* AuGe2 (space group Pbca): r²SCAN, at 300 K with vibrations V(300 K) from r2SCAN with phonon contributions 19.86 Å^3/atom
* PdBi3 (space group Pnma): r²SCAN+rVV10 magnetization M 0.0 μ_B/atom
* hexagonal Nd(OH)₃, (10-11)-oriented surface: r²SCAN+rVV10 surface formation energy 0.7 J/m^2
* pyrite-type MgTe2 (space group Pa-3), temperature: 600, bands: hse06, doping: 21: r²SCAN's bands fitted to HSE06's (with spin-orbit coupling) Eg used (HSE06+SOC, < 0 for band overlap) 1.78 eV
* SeS (space group P4/nmm): r²SCAN+rVV10 minimum plasma frequency over polarization directions 1.47 eV, intermediate-to-maximum principal plasma frequency ratio 1, solar absorption efficiency of a flat surface 30 %, light transmittance τv of a layer of thickness 10 nm under daylight illumination 91 %, Q_LSP (−ε′/ε″) at 633 nm 1.85, reflectivity at 633 nm 71 %
* strontium mercury germanide (Sr₂HgGe) (space group Fm-3m), temperature: 300: r2SCAN r2SCAN Boltzmann-transport lattice thermal conductivity κl along the best-conducting direction at room temperature 0.94 W/mK, direction-averaged phonon thermal conductivity of the isotopically pure crystal at room temperature from the Boltzmann transport equation with r2SCAN 0.94 W/mK, proportion of the scattering of heat-conducting phonons due to four-phonon processes at room temperature with the r²SCAN meta-GGA 12 %, cutoff MFP giving half of the total lattice thermal conductivity at room temperature by the BTE with the r2SCAN meta-GGA 3.7 nm, aa component of the lattice thermal conductivity tensor at room temperature (BTE with r2SCAN force constants) 0.94 W/mK, b-axis lattice thermal conductivity at room temperature from the Boltzmann transport equation with r2SCAN 0.94 W/mK
* lithium iron fluoride (LiFe₂F₇) (space group P2₁/c), (100)-oriented surface: r²SCAN+U surface formation energy 0.3 J/m^2
* HgGeTe (space group P3m1), (11-20)-oriented surface: r²SCAN+rVV10 surface formation energy 0.4 J/m^2
* magnesium platinum oxide (MgPt₂O₄) (space group P4₂/mmc): r2SCAN density 9.19 g/cm^3, signed distance to the hull of all other phases (positive above) 296 meV/atom, cohesive energy per atom 4.51 eV/atom, total DOS at the Fermi energy 0.51 per eV per atom
* Rb₂CdZn₂GeTe₆ (space group C2/c): r2SCAN bulk modulus 22 GPa
* Ca₂SnSiO₄I₂ (space group P-1): r2SCAN theoretical electronic band gap 3.8 eV
* Ag₂BiNi₂V₂O₈(AsO₄) (space group I4₁/acd): r²SCAN+U bulk modulus 121 GPa